When the neutral hydrogen vacancy (V_H) in ZrTiH₂ (Pmmm) (32-atom cell) is calculated with GGA-PBEsol, the density of states within about 0.4 eV of the Fermi level is 0.644 states/eV per atom.

We ran LDA on an isolated sheet of PbBrI (P3m1) (2 layers) and found that its cleavage energy is 0.13 J/m².

We ran PW91 on an arsenic substitutional on selenium (As_Se) in a sheet of SnSeTe (25% As) (remark: doubtful) and found that its work function is 5.01 eV.

When the (11-20) surface of InGa2Al2As5 (R3m) (4.0 Å film) is calculated with PET-MAD-S 1.6 (machine-learned potential), the surface energy is 0.57 J/m².

We ran r²SCAN on an aluminum substitutional on germanium (Al_Ge) (next to 1 Ge and 3 Si) in Ge₃Si₃C₂ (P3m1) (1 in 12) and found that its density of states within about 0.4 eV of the Fermi level is 0.129 states/eV per atom.

We ran RPBE on the (11-20) surface of InBP2 (R3m) (7.4 Å film) (remark: doubtful: it includes the strain energy of another functional's geometry) and found that its surface energy is -0.07 J/m².

We ran GGA-PBEsol on Ag₃Al (Pmmn) and found that its density of states within about 0.2 eV of the Fermi level is 0.298 states/eV per atom.

When LiCr₃O₈ (Pnnm) is calculated with HSE (remark: not the ground state), the theoretical widest gap near the Fermi level is 2.821 eV, the theoretical gap between filled and empty levels is 2.821 eV and the largest spin moment on one atom is 2.396 μB.

We ran GGA-PBE on a nickel substitutional on zinc (Ni_Zn) (site 2 of 6) in MgZn₃O₄ (Pm) (1 in 12) (remark: doubtful: it includes the strain energy of another functional's geometry) and found that its substitution energy is 2.10 eV.

We ran HSE06@PBE on SiGe₅N₈ (I-4) and found that its theoretical widest gap near the Fermi level is 3.748 eV and its theoretical gap between filled and empty levels is 3.748 eV.

We ran SevenNet-l3i5 (machine-learned potential) on the Zr₂Co₂PSb (11-20) surface (R3m) (6.3 Å film) and found that its surface energy is 1.52 J/m².

When Si₂CGe (R3m) is calculated with r²SCAN, the lattice constant a is 3.460 Å and the lattice constant c is 35.15 Å.